We ran DFT-PBEsol on Mo2 S5 Te1 W1 (space group Cm, no. 8) and found that its hole mass (harmonic mean over directions) is 0.883 m_e.

We ran DFT (LDA) on a neutral La interstitial in La3Pd (space group Cmcm) (24-atom cell) and found that its density of states within about 0.4 eV of the Fermi level is 1.274 states/eV per atom.

We ran WC on LaPt4Ni (space group P6/mmm) and found that its energy of formation is -0.69 eV/atom.

When Sc4Ni8Pt8Zn3Au (space group Fmm2) is calculated with DFT-PBEsol, the volume is 14.5 Å³/atom.

When a (100)-oriented surface of Pd1 Rb2 S1 Se1 (space group Imm2, no. 44) (5.6 Å film) is calculated with DFT-PBEsol (remark: doubtful), the work function is 2.97 eV.

When a (101)-oriented surface of Cu4 Ni1 (space group I4/mmm, no. 139) (9.9 Å film) is calculated with DFT-r2SCAN, the computed band gap is 0.00 eV. Experimentally, bulk Cu0.8Ni0.2 (alloy) has a band gap of 0 eV (metallic, no gap).

When Pb1 S6 Ta3 (space group P6_3/mcm, no. 193) is calculated with AM05, the density of states within about 0.4 eV of the Fermi level is 0.310 states/eV per atom.

When neutral B in an interstitial position in Mg2 Sc1 Zn9 (space group C2/m, no. 12) (36-atom cell) is calculated with DFT-HSE06, the density of states within about 0.4 eV of the Fermi level is 0.270 states/eV per atom.

We ran DFT-r2SCAN on a neutral Rh vacancy (next to 12 Rh) in YRh7 (space group Fm-3m) (32-atom cell) and found that its mean outward shift of the defect site's first shell of neighbours is 0.007 Å and its largest shift of a host atom is 0.007 Å.

When ordered Cd1.5Zn6.5AuSe6Te3 (space group P1, no. 1) (close pair) is calculated with MACE-MPA-0 (machine-learned potential), the interaction energy of the pair (negative for attraction) is -0.057 eV.

When the (100) surface of V5Pd7 (space group C2/m) (4.1 Å film) is calculated with DFT-PBEsol (remark: doubtful), the net moment is 0.24 μB/atom.

We ran DFT-PBEsol on a Zn atom occupying a Pt lattice site (5-fold site) in Ca1 Ga1 Pt2 Si1 (space group Cmme, no. 67) (1 in 12) and found that its density of states within about 0.4 eV of the Fermi level is 0.488 states/eV per atom.